Computed values

According to r2SCAN with HSE06 band edges, Gd3Si5 on 6H-SiC(0001) (remark: this method failed its lab check; 4f levels left out) has an n-type Schottky barrier height of 0.63 eV and a p-type Schottky barrier height of 2.28 eV. According to r2SCAN with HSE06 band edges, the PdSn3/O-terminated diamond (110) interface (remark: this method failed its lab check) has an n-type Schottky barrier height of 3.85 eV and a p-type Schottky barrier height of 1.45 eV. At the r2SCAN with HSE06 band edges level, the ZrCu5/Si (110) interface (remark: this method failed its lab check) shows an n-type Schottky barrier height of 0.45 eV and a p-type Schottky barrier height of 0.67 eV. At the r2SCAN with HSE06 band edges level, the TiSi2/ZnTe (001) interface (remark: this method failed a lab check: a barrier's change between two contacts on one III–V crystal; this method failed a lab check: a barrier's change between two nitrides or other such compounds on Si or Ge) shows an n-type Schottky barrier height of 0.81 eV and a p-type Schottky barrier height of 1.15 eV. According to r2SCAN+rVV10 with HSE06 band edges, P6/mmm TaB2(10-11) on Pnma NdRhO3(100) (remark: this method failed a lab check: a barrier's change between two metals on one substrate; 4f levels left out) has an n-type Schottky barrier height of 1.03 eV and a p-type Schottky barrier height of 1.24 eV. At the r2SCAN+rVV10 with HSE06 band edges level, an I41/amd Sn (110) contact to I4/mcm SrS2 (112) (remark: this method failed a lab check: a barrier's change between two metals on one substrate) shows an n-type Schottky barrier height of 1.28 eV and a p-type Schottky barrier height of 1.10 eV. At the r2SCAN+rVV10 with HSE06 band edges level, the Nb (110)/matlockite-type LaOCl (001) interface shows an n-type Schottky barrier height of 1.24 eV. According to r2SCAN+rVV10 with HSE06 band edges, a P4/mmm TaRu (111) contact to P4mm PbTiO3 (100) (remark: this method failed a lab check: a barrier's change between two metals on one substrate) has an n-type Schottky barrier height of 0.50 eV and a p-type Schottky barrier height of 2.36 eV. According to r2SCAN+rVV10 with HSE06 band edges, a Pnma NiSi (011) contact to P-3m1 ZrSe2 (0001) (remark: this method failed a lab check: a barrier's change between two metals on one substrate) has an n-type Schottky barrier height of 0.15 eV and a p-type Schottky barrier height of 0.70 eV. According to r2SCAN+rVV10 with HSE06 band edges, the Ca (111)/SiO2 (001) (α-cristobalite type) interface has an n-type Schottky barrier height of 1.71 eV. According to r2SCAN+rVV10 with HSE06 band edges, the In (101)/rock salt-type KCl (001) interface has an n-type Schottky barrier height of 2.89 eV. According to HSE06, Y in place of Ti at the interface of C49-TiSi2(010) on Si(001) (1.69×10¹⁴ per cm²) (remark: a lone dopant may differ; an idealized interface; the same calculation in r2SCAN failed its lab check) has an electron SBH of 0.49 eV and a hole barrier height of 0.66 eV. According to r2SCAN+rVV10 with HSE06 band edges, a P63/mcm Sc5Ge3 (0001) contact to C2/c ZrMo2O8 (20-1) (remark: this method failed a lab check: a barrier's change between two metals on one substrate) has an n-type Schottky barrier height of 0.51 eV and a p-type Schottky barrier height of 3.82 eV. At the r2SCAN with HSE06 band edges level, the ScIr/Si (001) interface (remark: this method failed its lab check) shows an n-type Schottky barrier height of 0.18 eV and a p-type Schottky barrier height of 0.94 eV. According to r2SCAN with HSE06 band edges, the WSi2/Si (110) interface, with In segregated at the interface (remark: this method failed its lab check) has an n-type Schottky barrier height of 0.57 eV and a p-type Schottky barrier height of 0.55 eV. At the r2SCAN+rVV10 with HSE06 band edges level, a P63/mmc Mg (0001) contact to Pnma Sb2S3 (100) (remark: this method failed a lab check: a barrier's change between two metals on one substrate) shows an n-type Schottky barrier height of 0.48 eV and a p-type Schottky barrier height of 1.31 eV. At the r2SCAN with hybrid band edges level, the amorphous Zr0.6La0.4O1.8/GaN heterojunction (remark: a learned potential made the glass; this method failed a lab check: barrier for electrons) shows a CBO (Zr0.6La0.4O1.8 relative to GaN) of 1.514 eV. At the r2SCAN with HSE06 band edges level, the Ru2Si/Si (001) interface, with Ba segregated at the interface (remark: this method failed its lab check) shows an n-type Schottky barrier height of 0.18 eV and a p-type Schottky barrier height of 0.94 eV. According to r2SCAN with HSE06 band edges, PtZn on GaN(000-1) (remark: this method failed its lab check) has an n-type Schottky barrier height of 1.65 eV and a p-type Schottky barrier height of 1.50 eV. At the r2SCAN with HSE06 band edges level, the Y3Si5/Ge (110) interface shows an n-type Schottky barrier height of 0.54 eV and a p-type Schottky barrier height of 0.11 eV. At the r2SCAN+rVV10 with HSE06 band edges level, P63/mmc Er(0001) on Fm-3m GeTe(100) (remark: this method failed a lab check: a barrier's change between two metals on one substrate; 4f levels left out) shows an n-type Schottky barrier height of 0.25 eV and a p-type Schottky barrier height of 0.03 eV. According to r2SCAN+rVV10 with HSE06 band edges, a Fd-3m HfW2 (111) contact to R-3c AlF3 (0001) (remark: this method failed a lab check: a barrier's change between two metals on one substrate) has an n-type Schottky barrier height of 3.51 eV and a p-type Schottky barrier height of 7.24 eV. At the r2SCAN+rVV10 with HSE06 band edges level, an I41md TaP (101) contact to C2/m As2Te3 (100) (remark: this method failed a lab check: a barrier's change between two metals on one substrate) shows an n-type Schottky barrier height of 0.66 eV and a p-type Schottky barrier height of 0.01 eV. At the r2SCAN+rVV10 with HSE06 band edges level, an I41md TaP (001) contact to P-4m2 CdZnTe2 (100) [zincblende (110)] (remark: this method failed a lab check: a barrier's change between two metals on one substrate) shows an n-type Schottky barrier height of 0.46 eV and a p-type Schottky barrier height of 1.07 eV. According to HSE06, interfacial H interstitial, TiN(001) on Si(001) (1.35×10¹⁴ per cm²) (remark: an idealized interface; the same calculation in r2SCAN failed its lab check) has an electron SBH of 0.65 eV and a hole barrier height of 0.50 eV. According to r2SCAN+rVV10 with HSE06 band edges, a Pm-3m Pd3Sn (110) contact to F-43m GaP (110) (remark: this method failed a lab check: a barrier's change between two metals on one substrate) has an n-type Schottky barrier height of 1.43 eV and a p-type Schottky barrier height of 0.78 eV. According to r2SCAN with HSE06 band edges, the RhBi/ZnO (000-1) interface (remark: this method failed its lab check) has an n-type Schottky barrier height of 1.17 eV and a p-type Schottky barrier height of 1.33 eV. At the r2SCAN+rVV10 with HSE06 band edges level, the Al (001)/rock salt-type NaCl (001) interface shows an n-type Schottky barrier height of 3.21 eV. At the r2SCAN with HSE06 band edges level, VH2 on β-Ga2O3(100) (remark: this method failed its lab check) shows an n-type Schottky barrier height of 0.28 eV and a p-type Schottky barrier height of 3.91 eV. According to r2SCAN+rVV10 with HSE06 band edges, a P-3m1 Ti2O (0001) contact to R-3m RbPrSe2 (0001) (remark: this method failed a lab check: a barrier's change between two metals on one substrate; 4f levels left out) has an n-type Schottky barrier height of 2.44 eV and a p-type Schottky barrier height of 0.07 eV. According to r2SCAN+rVV10 with HSE06 band edges, a P63/mmc Mo2GaC (0001) contact to F-43m BAs (110) (remark: this method failed a lab check: a barrier's change between two metals on one substrate) has an n-type Schottky barrier height of 1.31 eV and a p-type Schottky barrier height of 0.45 eV. At the r2SCAN+rVV10 with HSE06 band edges level, the CuPd (110)/rutile-type MgF2 (101) interface shows an n-type Schottky barrier height of 3.61 eV.